{"compound": "gas-phase ligand-exchange reaction HfH₂(CH₃O)₂ + AlH₃ → HfH₃(CH₃O) + AlH₂(CH₃O)", "method": "ωB97M-V//ωB97X-D3(BJ)", "ratio of the Eckart tunneling-corrected to the uncorrected rate constant for the highest TS at 100 °C": 1, "ratio of the Eckart tunneling-corrected to the uncorrected rate constant for the highest TS at 200 °C": 1, "ratio of the Eckart tunneling-corrected to the uncorrected rate constant for the highest TS at 300 °C": 1, "ratio of the Eckart tunneling-corrected to the uncorrected rate constant for the highest TS at 400 °C": 1}
{"compound": "gaseous SiPh(OMe)2", "system": "name: dimethoxo(phenyl)silicon", "method": "binary-encounter-Bethe (BEB) theory on Hartree-Fock orbitals with an ωB97M-V threshold", "remark": "this method missed its lab check", "maximum total electron ionization cross section σ_max [Å²]": 23.5}
{"compound": "amorphous oxide with a metal composition of In:Ga:Zn = 1:1:4", "system": "O atom (neighbours Zn at 1.95 Å (which has 4 O), Zn at 1.95 Å (4 O), Zn at 1.98 Å (3 O), Zn at 2.03 Å (4 O); 2.63 Å from the defect) at an O vacancy (charge +1; the missing O was bonded to 4 Zn; nearest metals Zn at 1.8 Å, Zn at 2.1 Å, Zn at 3.1 Å, Zn at 3.2 Å and In at 3.4 Å)", "method": "HSE06 on r2SCAN geometries", "remark": "not checked against measurements; a learned potential made the glass; it may ionize in a larger cell; this form is never the stable one in HSE06", "Fermi contact coupling A_iso of ¹⁷O [MHz]": -79.6, "smallest-magnitude principal component of the oxygen-17 hyperfine interaction [MHz]": -69.4, "principal ¹⁷O hyperfine coupling constant of intermediate magnitude [MHz]": -69.7, "¹⁷O HFC tensor principal value of greatest magnitude [MHz]": -99.9}
{"compound": "*Mo(CH₂CHCHCH₂)₃ → *Mo(CH₂CHCHCH₂)₂(CH₂CHCHCH) + *H on Mo(110) predosed with oxygen to 11.4 atoms nm⁻²", "system": "supercell area of 1.75 nm²", "method": "harmonic transition-state theory on RPBE//rev-vdW-DF2", "remark": "the layer has a lower arrangement that the search missed; a lower path may have been missed; any barrier to entering the layer is left out; may be too fast, as any rise to the separated fragments isn't counted", "log10(reaction probability per collision from the gas) at 300 °C, site blocking by the layer ignored": -10.0}
{"compound": "α-Al₂O₃", "system": "As on the Al site, net magnetization 1 μB (q = -3), 0 μB (q = -4), metastable geometry for q = -4", "method": "HISS", "remark": "one charge is never the lowest (negative U); an unsure charge correction; such values missed their lab check", "E_rel (q = -3, from the q = -4 geometry) [eV]": 1.88, "S (q = -3, from the q = -4 geometry)": 45, "ħΩ (charge -3, -3/-4 configuration coordinate) [meV]": 36, "E_rel (q = -4, from the q = -3 geometry) [eV]": 1.99, "S (q = -4, from the q = -3 geometry)": 43, "ħΩ (charge -4, -3/-4 configuration coordinate) [meV]": 41}
{"compound": "amorphous In-Zn oxide (In:Zn = 2:1)", "system": "O atom (bonded to 3 In and 1 Zn; 2.63 Å from the defect) at an O vacancy with one H 3.7 Å away (charge -1; as H on metal; the missing O was bonded to 1 In and 2 Zn; the metals nearest to the vacant site are Zn at 1.7 Å, In at 1.8 Å, Zn at 1.8 Å, Zn at 3.0 Å and In at 3.4 Å)", "method": "HSE06 on r2SCAN geometries", "remark": "such values missed their lab check; a learned potential made the glass; it may ionize in a larger cell; metals trap two of the electrons, and in HSE06 such forms are almost never as stable as charge +1", "¹⁷O QCC (C_Q) [MHz]": -2.63}
{"compound": "an SnS-type monolayer of Ge2STe (Ge and S above, Ge and Te below)", "system": "in a form that is relaxed from a start with the two planes slid opposite ways, and the metals close together between the chalcogens, on the polar form's lattice", "method": "r2SCAN+rVV10", "remark": "not checked against measurements; the gap closes away from the polar form, so it's sensitive to the k-mesh", "total energy minus that of the polar form [meV per 4-atom cell]": -126.16}
{"compound": "Fe_6 cluster on α-cristobalite SiO₂(101) functionalized with F at 4.9 per nm²", "system": "lowest-energy geometry found, no chemical reaction with the support", "method": "r2SCAN+rVV10", "remark": "this method missed its lab check", "energy per atom to break the cluster up completely into isolated adatoms on the surface [eV]": 2.41, "formation energy per atom relative to the bulk metal [eV]": 2.29, "E_b = (E_slab + n E_atom − E_cluster/slab)/n [eV]": 2.60}
{"compound": "zinc-blende SiGe", "system": "Ir on the Si site, chemically ordered alloy, total spin moment of 0 μ_B in the +1 charge state and 1 μ_B in the 0 charge state", "method": "HISS", "remark": "from an extrapolated curve; such barriers missed their lab check, and real ones can be far lower", "E_b,n (classical, CC diagram, q = +1 before capture) [eV]": 0.67, "hole capture barrier E_b (classical, CCD, initial charge state q = 0) [eV]": 0.63}
{"compound": "CuAu-type GaInAs₂", "system": "pair made of an In vacancy and Si on the In site, ordered alloy, lowest-energy configuration for each charge state", "method": "hybrid DFT (HSE06)", "remark": "not checked against measurements", "(2−/−) CTL above the VBM [eV]": 0.47, "pressure coefficient of the energy separation from the VBM up to the (-1/-2) level [meV/GPa]": 7, "shift per unit pressure of the (-1/-2) trap depth measured from the conduction band edge, E_C − E_T [meV/GPa]": 97}
{"compound": "N on O's site near the interface of amorphous HfO2 on amorphous SiO2", "system": "1.3 Å into the amorphous HfO2 from interface 1, at a site bonded to 3 Hf", "method": "hybrid DFT (HSE06)", "remark": "one site in one model; this method missed its lab check", "A_iso(14N) of the atom with the highest spin population, q = +3 [MHz]": 17.2}
{"compound": "Th diffusion along the Σ11 [1-10] symmetric tilt boundary with a (113) boundary plane in fcc Ir", "method": "RPBE", "remark": "the same calculation in r2SCAN missed its lab check", "migration barrier of the Th_Ir–V_Ir complex in the [1-10] direction [eV]": 4.02, "migration barrier of the Th_Ir–V_Ir complex in the [33-2] direction [eV]": 4.43}
{"compound": "(010) surface of NiSi (indexed in Pnma with b as the shortest axis), initially clean, following adsorption of 0.9 nitrogen atoms per nm²", "system": "1.13 nm² supercell", "method": "r2SCAN+rVV10", "remark": "a rebuilt layer, which a real surface needn't reach; the starting surface has a lower form", "n_bb,broken per simulation cell": 7}
{"compound": "reaction Ru(dmpd)2* + O* → Ru(CH3C(CH)CHC(CH2)CH3)(dmpd)* + OH* on Ru(10-15) precovered with 5.9 O per nm²", "system": "1.69 nm² cell, dmpd: 2,4-dimethylpentadienyl", "method": "RPBE//rev-vdW-DF2", "remark": "the layer rearranges into a higher form than its reference, and a lower one may exist; the search may have missed a lower arrangement of the layer", "reaction barrier referenced to the separately adsorbed reactants [eV]": 1.61}
{"compound": "clean GaN(10-10) slab", "system": "Si atom (in H2ISi; bonded to 2 H and I, and to N of the surface) of reacted SiH2I2 (split into H2ISi (on Ga and N) and I (on Ga)), adsorption density 1.01 nm⁻²", "method": "PBEsol ΔSCF on r2SCAN+rVV10 geometries", "remark": "not checked against measurements; other products may be lower", "ΔBE(Si 2p3/2) vs. Si bonded to 2 H and 2 I in SiH₂I₂(g) [eV]": -1.55}
{"compound": "interstitial H in amorphous In-W-Zn oxide (In:W:Zn = 3:1:2)", "system": "mean over sites", "method": "DFT (r2SCAN)", "remark": "a learned potential made the glass; not checked against measurements; in r2SCAN it would probably ionise first at some sites", "lowest elementary-step migration energy of metal-bound H to another metal, charge -1 [eV]": 0.89}